| Compound | Symmetry | System | Theory | Remark | Result | lab value |
|---|---|---|---|---|---|---|
| tetragonal La2Cu | I4/mcm | - | PET-OMat-S (machine-learned potential) | - | volume 28.4 Å³/atom | - |
| 211 MAX phase V2AlC | - | - | TM | - | density of states within about 0.2 eV of the Fermi level 0.552 states/eV per atom | - |
| orthorhombic WIr2 | Cmcm | on the lattice of WNi2 | GGA-PBEsol | - | phonon-limited resistivity at 300 K 9.5 μΩ cm | - |
| cubic PdGa7 | Fm-3m | - | HSE | - | formation energy -0.09 eV/atom | - |
| tetragonal AgZnAsO4 | I-4 | +0.75% biaxial strain in the (001) plane | r²SCAN | - | lowest optical phonon at the zone centre (negative if imaginary) 55.08 cm⁻¹; mean electronic relative permittivity 3.457; long-wavelength refractive index (mean over directions) 1.859; birefringence (extraordinary less ordinary index) -0.063 | - |
| InGaBi2 | P-4m2 | on the lattice of InGaSb2 | r²SCAN | - | density of states within about 0.2 eV of the Fermi level 0.042 states/eV per atom | - |
| cubic NaK3ZrSe4 | P-43m | - | PET-OMat-S+D3(BJ) (machine-learned potential) | - | lowest optical phonon at the zone centre (negative if imaginary) 36.46 cm⁻¹ | - |
| tetragonal SrCaCd | P4/nmm | - | mBEEF | - | density of states within about 0.2 eV of the Fermi level 0.961 states/eV per atom | - |
| Mg3ZnSn2O8 | R-3m | - | BLYP | doubtful: it includes the strain energy of another functional's geometry | formation energy -2.14 eV/atom | - |
| Ca2CdTe3 | P-3m1 | - | HSE | - | calculated smallest direct gap 2.380 eV; hole mass (harmonic mean over directions) 0.429 m_e | - |
| ZrInZn2 | P4/mmm | - | PET-OMAD-S (machine-learned potential) | - | formation energy -0.33 eV/atom | - |
| cubic NaTaO3 | Pm-3m | - | revTPSS | - | calculated smallest direct gap 3.052 eV | NaTaO3 (perovskite, Pnma): band gap = 4.0 eV (powder, solid-state synthesis at 850 °C) |
| tetragonal GaAl4P2As3 | I-4m2 | - | LMBJ | doubtful | mean electron effective mass 0.38 m_e | - |
| tetragonal BeZn4Se5 | I-4 | - | GGA-PBEsol | doubtful | mean lattice thermal conductivity at 300 K 13.49 W/(m K); lattice thermal conductivity along the c axis at 300 K 13.49 W/(m K); mean lattice thermal conductivity at 300 K with a single isotope of each element 14.12 W/(m K) | - |
| Al4CN2O | I-42m | at 12 GPa | r²SCAN | - | lowest optical phonon at the zone centre (negative if imaginary) 321.6 cm⁻¹; mean lattice thermal conductivity at 300 K 152.7 W/(m K); lattice thermal conductivity across the c axis at 300 K 154.1 W/(m K); lattice thermal conductivity along the c axis at 300 K 150.0 W/(m K); mean lattice thermal conductivity at 300 K with a single isotope of each element 153.0 W/(m K) | - |
| Cd2SnSiAs4 | I-42m | +3.6% uniaxial strain along [100], other dimensions held | r²SCAN+SOC | - | calculated band gap 0.00 eV | - |
| tetragonal SnGe4C | I-4m2 | at 2 GPa | r²SCAN | - | lowest optical phonon at the zone centre (negative if imaginary) 55.69 cm⁻¹ | - |
| trigonal InB2P2Sb | P3m1 | - | BEEF-vdW | - | density of states within about 0.2 eV of the Fermi level 0.118 states/eV per atom; shear modulus (Hill average) 51.40 GPa; Young's modulus (Hill average) 127.8 GPa; elastic constant C11 136.8 GPa; elastic constant C12 49.68 GPa; elastic constant C13 41.55 GPa | - |
| rhombohedral Cd3HgSb4As4 | R3m | +3% biaxial strain in the (0001) plane | AM05 | - | density of states within about 0.4 eV of the Fermi level 0.397 states/eV per atom; mean in-plane stress, positive in tension 2.000 GPa | - |
| RbK2ScCl6 | R-3 | +1.5% uniaxial strain along [11-20] | r²SCAN+D3(BJ) | - | volume 31.3 Å³/atom | - |
| cubic La2AgSn | Fm-3m | - | GGA-PBEsol | - | density of states within about 0.2 eV of the Fermi level 1.014 states/eV per atom; mean Fermi velocity 2.202 10⁵ m/s; Drude plasma energy (mean over directions) 2.804 eV; resistivity times mean free path, ρλ (mean over directions) 20.39 10⁻¹⁶ Ω m² | - |
| monoclinic MgCdZn2TeS3 | Cm | - | SevenNet-0+D3(BJ) (machine-learned potential) | - | shear modulus (Hill average) 15.54 GPa; Young's modulus (Hill average) 42.82 GPa; highest zone-centre vibration of the computed cell 304.9 cm⁻¹; energy of mixing from MgCdZn2S4 and MgCdZn2Te4 in the Cm structure 36.34 meV/atom; Poisson's ratio (Hill average) 0.378; longitudinal speed of sound in a polycrystal 4.274 km/s | - |
| trigonal SrScZn2Ga2 | P-3m1 | on the lattice of SrYZn2Ga2 | GGA-PBEsol | - | resistivity from phonons at 300 K (in the basal plane) 22.43 μΩ cm; resistivity from phonons at 300 K (along c) 44.79 μΩ cm; electron-phonon coupling constant λ 0.342; electrons' mean free path at 300 K 7.530 nm | - |
| WSeCl4 | P-1 | - | r²SCAN+D3(BJ) | doubtful | mean electron effective mass 3.01 m_e | - |